Computed values

1. Mo (space group Im-3m), W_Mo-H_i pair, 108-site supercell, pair distance 4.80 Å, no shared host neighbors, H coordinated to 4 Mo: r2SCAN V_rel(pair) − ΣV_rel(isolated defects) 0.0 Å3, largest displacement among the host lattice atoms 0.08 Å, QTAIM atomic charge q(W) -0.16 e, shortest tungsten-molybdenum distance 2.73 Å, distance of the tungsten atom from its nominal lattice position 0.01 Å, QTAIM atomic charge q(H) -0.53 e